Relaxed structures from a DFT study of the gas-phase ligand exchange NiCl2 + Al(C2H5)3 → Ni(C2H5)Cl + Al(C2H5)2Cl

They can include metastable forms and fragments. Learned potentials proposed many of the starting structures.

A free molecule (2 C, 1 Cl, 5 H and 1 Ni atoms, singlet), relaxed in ωB97X-D3(BJ):
9
pbc="F F F"
Ni 0.004 -0.479 1.238
C -0.137 -0.47 -0.593
H -1.147 -0.717 -0.941
H 0.645 -1.064 -1.081
C 0.162 0.961 -0.308
H 0.283 1.123 0.852
H -0.644 1.67 -0.541
H 1.129 1.327 -0.678
Cl -0.293 -2.349 2.051

A free molecule (2 C, 1 Cl, 5 H and 1 Ni atoms, triplet), relaxed in ωB97X-D3(BJ):
9
pbc="F F F"
Ni -0.615 1.172 1.271
C -0.676 -0.321 0.062
H -1.481 -0.111 -0.665
H -1.008 -1.179 0.681
C 0.653 -0.611 -0.631
H 1.455 -0.819 0.096
H 0.98 0.244 -1.244
H 0.586 -1.487 -1.3
Cl 0.105 3.113 1.728

The products' complex (1 Al, 6 C, 2 Cl, 15 H and 1 Ni atoms, triplet), relaxed in ωB97X-D3(BJ):
25
pbc="F F F"
Ni -1.86 0.514 1.199
Cl -0.054 1.717 0.493
Cl -0.611 -1.169 2.111
Al 0.899 -0.37 0.581
C -3.294 0.128 -0.06
H -3.311 -0.969 -0.17
H -4.233 0.438 0.438
C -3.087 0.839 -1.391
H -3.051 1.935 -1.273
H -2.142 0.532 -1.868
H -3.902 0.615 -2.103
C 0.465 -1.214 -1.124
H 0.874 -2.241 -1.132
H -0.632 -1.337 -1.192
C 0.982 -0.431 -2.342
H 0.733 -0.92 -3.299
H 2.079 -0.316 -2.315
H 0.556 0.586 -2.376
C 2.644 -0.213 1.43
H 3.051 -1.231 1.578
H 3.334 0.271 0.713
C 2.645 0.555 2.76
H 1.989 0.072 3.504
H 2.275 1.585 2.631
H 3.651 0.623 3.209

An intermediate (1 Al, 6 C, 2 Cl, 15 H and 1 Ni atoms, triplet), relaxed in ωB97X-D3(BJ):
25
pbc="F F F"
Ni -0.893 0.28 -2.154
Cl -1.39 2.443 -1.186
Cl -1.045 -1.116 -3.775
Al -0.178 0.929 -0.073
C 0.518 1.236 1.708
H 1.388 0.575 1.875
H 0.923 2.264 1.743
C -0.519 1.04 2.825
H -0.104 1.257 3.823
H -0.897 0.004 2.852
H -1.394 1.698 2.689
C 1.197 0.642 -1.589
H 1.702 1.526 -1.139
H 1.194 0.919 -2.658
C 2.026 -0.629 -1.37
H 1.585 -1.473 -1.921
H 3.066 -0.51 -1.715
H 2.068 -0.92 -0.307
C -1.569 -0.585 -0.254
H -2.065 -0.1 0.615
H -2.43 -0.766 -0.922
C -0.925 -1.915 0.155
H -1.641 -2.584 0.66
H -0.538 -2.444 -0.728
H -0.077 -1.771 0.847

The reactants' complex (1 Al, 6 C, 2 Cl, 15 H and 1 Ni atoms, triplet), relaxed in ωB97X-D3(BJ):
25
pbc="F F F"
Ni -1.166 0.267 -2.895
Cl -1.02 1.917 -1.475
Cl -1.053 -1.629 -3.768
Al -0.198 -0.037 -0.591
C 0.151 1.104 1.532
H -0.914 1.359 1.598
H 0.445 0.176 2.038
C 1.154 2.195 1.382
H 1.255 2.735 2.345
H 0.848 2.935 0.628
H 2.149 1.806 1.122
C 1.697 -0.322 -0.972
H 2.208 0.643 -1.132
H 1.718 -0.836 -1.95
C 2.436 -1.17 0.074
H 1.928 -2.134 0.248
H 3.469 -1.404 -0.233
H 2.501 -0.661 1.05
C -1.585 -1.214 0.12
H -1.533 -2.134 -0.489
H -1.328 -1.516 1.151
C -3.006 -0.638 0.069
H -3.755 -1.334 0.482
H -3.092 0.306 0.633
H -3.31 -0.416 -0.967
